{"compound": "aqueous-phase [Si(C6H5O2)2(OH)2]", "system": "tetrahedral, singlet, ligand bound by 2 phenolic O, protonated at phenolic O ×2; ligand, in any protonation state: catecholate", "method": "ωB97M-V/SMD//B3LYP-D4 with no outer waters", "Si charge in Knizia's intrinsic atomic orbital scheme [e]": 1.95, "mean intrinsic atomic orbital charge per catecholate ligand [e]": -0.50, "average IAO charge per hydroxide ligand [e]": -0.48, "partial charge on the most positive H atom from intrinsic atomic orbital analysis [e]": 0.432}
{"compound": "the reaction SiH2Cl2* → SiH2Cl* + Cl* on Si-terminated C49-TiSi2(021) (axes a < c < b)", "method": "harmonic transition-state theory on optB88-vdW//rev-vdW-DF2", "remark": "the same calculation in rev-vdW-DF2 missed its lab check on barriers; DFT didn't follow the whole path", "log10(kf/s⁻¹) at 200 °C": 7.0, "log10(kf/s⁻¹) at 300 °C": 7.7, "log10(kf/s⁻¹) at 400 °C": 8.3, "log10 of the backward rate constant in site⁻¹ s⁻¹ at 300 °C and unit coverages": -1.5, "log10 of the reaction probability per gas-surface collision at 300 °C": -4.6}
{"compound": "gas-phase electron-impact dissociative ionization PtCl(CO)2 + e⁻ → CO⁺ + PtCl(CO) + 2e⁻", "method": "PBE0-D3(BJ)//ωB97X-D3(BJ)", "remark": "not checked against measurements", "0 K thermochemical limit for the reaction [eV]": 15.11}
{"compound": "methylated a-SiO2 slab modeling SiOCH, bearing 2.8 Si-CH3 groups and 1.4 OH groups per nm²", "system": "RuO4 adsorbed on a full inhibitor layer of butyltrihydroxysilane (bound by Si(nBu)(OH)3 → SiC4H11O3* + H*; 2.8 per nm²), less one molecule per cell,, supercell area of 1.45 nm²", "method": "HSE06-D3(BJ)//r2SCAN+rVV10", "remark": "not checked against measurements; one patch of a glass that a learned potential made; the slab may have a lower form", "molecular ΔE_ads (negative for binding) [eV]": -0.82}
{"compound": "gas-phase reaction SiH3(NSi2H6) + HF → SiH2F(NSi2H6) + H2", "system": "NSi2H6: disilylamido", "method": "ωB97M-V//PBE0-D3(BJ)", "enthalpy of reaction at 298 K [kJ mol⁻¹]": -137.2, "Gibbs free energy of reaction at 298 K and 1 bar [kJ mol⁻¹]": -133, "Gibbs free energy of reaction at 500 K and 1 bar [kJ mol⁻¹]": -130, "Gibbs free energy of reaction at 700 K and 1 bar [kJ mol⁻¹]": -128}
{"compound": "Pca2₁ HfO2 with 6.25% Er on cation sites, compensated by vacancies on 1.56% of O sites", "system": "(111) epitaxial film, -2% biaxial strain, alloy modeled by one Hf30Er2O63 SQS", "method": "r2SCAN+rVV10", "mean Born dynamical charge of Er [e]": 3.92, "mean Born dynamical charge of Hf [e]": 5.17, "mean Born dynamical charge of O [e]": -2.59}
{"compound": "an extra Sr atom in hydrogenated amorphous silicon carbonitride (SiCN:H) with 39% H", "system": "charge +2, Fermi level at mid-gap, mean over cells' lowest sites", "method": "DFT (r2SCAN)", "remark": "not checked against measurements; the glass is a bond-switching model; the glass settled further in some cells", "E_sol (ref. bulk Sr) [eV]": -0.02, "solution energy referenced to the isolated Sr atom [eV]": -1.85}
{"compound": "dissociation of gaseous Ge(SH)2 into Ge(SH) and SH", "method": "CCSD(T)//ωB97X-D3(BJ)", "remark": "not checked against measurements", "bond dissociation energy D_0 [eV]": 3.24}
{"compound": "adsorbed cyclo-C(CH2CH3)CH2CH2CH2CH2 on the (111) surface of nickel", "method": "rev-vdW-DF2", "remark": "some starts fell apart, so it may be short-lived", "Bader charge on the adsorbate (net) [e]": -0.09, "change in work function due to adsorption of one adsorbate per 0.85 nm² [eV]": -1.05, "maximum harmonic vibrational wavenumber of the adsorbate [cm-1]": 3013}
{"compound": "dimerized (100) face of Si0.5Ge0.5 (2×1 reconstruction, every dimer atom singly H-terminated)", "system": "reaction Si-H* + BuSH → Si-SBu* + H2 (BuSH = butanethiol), 1.22 nm² slab cell, gas phase at 10 Pa", "method": "transition-state theory on HSE06-D3(BJ)//r2SCAN+rVV10", "remark": "r2SCAN+rVV10 missed its lab check on sticking probabilities; one random arrangement of the alloy", "log10 of the site-normalized net reaction rate in s⁻¹ at 150 °C, with competing channels neglected": -13.7, "log10 of the site-normalized net reaction rate in s⁻¹ at 250 °C, with competing channels neglected": -11.2, "log10 of the site-normalized net reaction rate in s⁻¹ at 350 °C, with competing channels neglected": -9.5, "log10 of the site-normalized net reaction rate in s⁻¹ at 450 °C, with competing channels neglected": -8.2}
{"compound": "diamond cubic silicon", "system": "Cd(Si) defect, charge -1, spin 1/2, about Cs symmetry, nucleus: Cd with 4 Si at 2.48 to 2.61 Å, part of the defect, 2.61 Å from the atom with the most spin", "method": "DD-PBE0 on HSE06 geometries", "remark": "sensitive to the k-mesh; the isotropic part lacks core polarization", "isotropic hyperfine parameter a(¹¹¹Cd) [MHz]": 94.4, "axial part (A∥ − a_iso)/2 of the cadmium-111 hyperfine interaction [MHz]": -65.2}
{"compound": "LuPd2Ge", "space_group": "Pnma", "system": "r2SCAN structure, axes c < b < a", "method": "hybrid DFT (HSE06)", "resistivity–mean free path product for transport along a, constant-λ approximation [×10⁻¹⁶ Ω m²]": 47.3, "ρλ along the b axis at constant λ [×10⁻¹⁶ Ω m²]": 22.8, "ρ₀λ product along c (constant mean free path approximation) [×10⁻¹⁶ Ω m²]": 46.1, "ρλ (constant λ, from direction-averaged σ) [×10⁻¹⁶ Ω m²]": 34.6}
{"compound": "gas-phase ion-pair formation e⁻ + Mo(MeCp)(CO)2(NO) → Mo(MeCp)(CO)(NO)⁻ + CO⁺ + e⁻", "method": "B2GP-PLYP-D3(BJ)//ωB97X-D3(BJ)", "remark": "not checked against measurements; spin-contaminated", "0 K thermochemical limit for the reaction [eV]": 15.35}
{"compound": "InAl7N8", "space_group": "Cm", "system": "interstitial P, an ordered alloy", "method": "DFT (r2SCAN)", "nearest-neighbour distance dNN of P (neighbour: N), charge +3 [Å]": 1.64, "nearest-neighbour distance dNN of P (neighbour: N), charge +1 [Å]": 1.59, "nearest-neighbour distance dNN of P (neighbour: N), charge 0 [Å]": 1.64, "nearest-neighbour distance dNN of P (neighbour: N), charge -1 [Å]": 1.71}
{"compound": "hexagonal gallium nitride", "system": "Ge(Ga)-v(Ga) complex, charge -1, spin 1/2, about Cs symmetry, nucleus: Ga with 4 N at 1.95 to 1.96 Å, 2.94 Å from the atom with the most spin", "method": "DD-PBE0 on HSE06 geometries", "⁶⁹Ga quadrupole coupling constant [MHz]": 4.20, "atomic spin population (Voronoi partitioning) [electrons]": -0.002}
{"compound": "gas-phase reaction MnBr(CO)5 → Mn(CO)5 + Br", "method": "PBE0-D3(BJ)", "bond dissociation energy at 298 K (as an enthalpy) [kJ mol⁻¹]": 256.2, "entropy change of the reaction at 298 K and 1 bar [J/(mol K)]": 141}